First-principles data

crystal, symmetry, system, method, remark, result, measured
Bi4SnSe4, C2/m, -, DFT (LDA), doubtful: it includes the strain energy of another functional's geometry, ΔHf -0.23 eV per atom, -
γ-manganese sulfide, -, under 4.5 GPa pressure, DFT-PBEsol, not the ground state, orbital moment m_orb of the most strongly magnetic element 0.013 Bohr magnetons, -
ScCl3, Pmmn, on the lattice of YCl3, r²SCAN+D3(BJ), -, median energy of optical transitions 7.246 eV, -
AgBiTe2, I-42d, -, DFT (r2SCAN), -, calculated min. direct gap 1.038 eV, "AgBiTe2 (rocksalt (B1), Fm-3m): band gap 0.3 eV"
Ag5InF8, C2/m, -, PET-MAD-S 1.6 (machine-learned potential), doubtful: it relaxed to a cell whose proportions differ from the given one's by over 8%, ΔHf -1.61 eV per atom, -
Cd2Pb2SbPAs2, P1, -, DFT (r2SCAN), -, ΔHf -0.02 eV per atom, -
rock-salt magnesium sulfide, -, -, DFT-PBEsol, -, calculated min. direct gap 3.706 eV, -
C3H3N7S3, P-1, -, DFT (LDA), -, calculated energy gap 0.77 eV, -
ordered In0.4Ga0.6P, Cm, -2.4% strain applied along the [010] axis, SevenNet-0+D3(BJ) (machine-learned potential), -, total energy per atom referenced to zero strain 2.978 meV per atom; uniaxial normal stress (compression negative) -1.790 GPa, -
ordered Hf0.5Ti0.5VN2, Pmm2, "under uniaxial strain of +1.6% in the [001] direction, other dimensions fixed", GFN1-xTB (tight binding), -, total energy per atom referenced to zero strain 2.630 meV per atom; uniaxial normal stress (compression negative) 4.512 GPa, -
ordered Hf0.5Ti0.5Tl2Al3, Pmm2, -, hybrid DFT (HSE06), -, density of states within about 0.4 eV of the Fermi energy 0.361 states/eV per atom, -
ordered Nb0.8Ta0.2C, I4/m, -, DFT (r2SCAN), -, V/N 11.2 A^3/atom, -
YFeC2, P4/nmm, -, DFT (r2SCAN), doubtful, incompressibility 139 GPa, -
CrPt6Tl, P4/mmm, -, PBEsol+SOC, -, density of states within about 0.2 eV of the Fermi energy 1.038 states/eV per atom; maximum atom-resolved spin moment 2.389 Bohr magnetons; largest single-atom μ_orb (magnitude) 0.143 Bohr magnetons, -
TiCrIrZn, F-43m, "under uniaxial strain of -3% in the [001] direction, other dimensions fixed", r²SCAN-L, -, density of states within about 0.2 eV of the Fermi energy 0.227 states/eV per atom; mean carrier speed at the Fermi energy 2.149 10⁵ m/s; spin polarization near the Fermi level -38.93 %; maximum atom-resolved spin moment 3.039 Bohr magnetons; uniaxial normal stress (compression negative) -8.178 GPa, -
Ga6BAs7, R3m, lattice fixed to that of Al6BAs7, GW (G₀W₀@r²SCAN), -, calculated energy gap 0.66 eV, -
CuCoVO4, Cmcm, -, PBE+U, -, maximum atom-resolved spin moment 2.710 Bohr magnetons, -
BaZrN2, R-3m, -1.6% isotropic strain within the (10-10) plane, DFT (r2SCAN), -, V/N 15.6 A^3/atom, -
In2S2Se, R-3m, -, HSE06+D3(BJ), -, calculated energy gap 0.93 eV, -
Sr2LaTaO6, R-3, -, DFT-PBEsol, -, elastic stiffness coefficient c33 184.3 GPa; elastic stiffness coefficient c44 38.61 GPa; Voigt-Reuss-Hill Poisson ratio ν_VRH 0.335; polycrystalline longitudinal elastic wave velocity vl 5.425 km/s; vt (polycrystal) 2.705 km/s; Debye temperature derived from elastic moduli 366.1 K, -
TaW7, I4/mmm, -, hybrid DFT (HSE06), -, ΔHf -0.06 eV per atom, -
ordered Si0.5Sn0.5, P6_3mc, -, PET-OMAD-S (machine-learned potential), without LO-TO splitting, ω_max(Γ) 337 cm^-1, -
LaPtSbO6, P312, -, DFT (LDA), -, calculated min. direct gap 2.364 eV, -
Pt5CuSi, P4/mmm, lattice fixed to that of Pt5AgSi, hybrid DFT (HSE06), -, calculated energy gap 0.00 eV, -